With RPBE//rev-vdW-DF2, we obtain for N2(a) → 2 N(a) over Ru(10-11) an activation barrier from the adsorbed reactant of 0.86 eV and an energy of the transition state relative to the gas-phase reactant of 0.78 eV.